Calculated properties

PBE predicts that Li$_{2}$PbMgAsPO$_{8}$ (space group P3, #143) has a volume of 11.9 Å³/atom.